compound; space group; system; method; remark; result
Ge2 Sr1 Te3; P-3m1; -; HSE12; without LO-TO splitting; highest Γ-point phonon frequency 166 cm-1
Pt3 Y1; Pm-3m; at the lattice parameters of YSn3; rev-vdW-DF2; -; N(E) within ~0.2 eV of E_F 1.143 states/eV per atom